Calculated properties

CaRuCoSi2 (#119) by WC => DOS near EF (about ±0.2 eV) 0.543 states/eV per atom
TaMo2S3Se3 (#8), two-dimensional (2D) nanosheet, 1-layer by rVV10 => DOS near EF (about ±0.2 eV) 0.409 states/eV per atom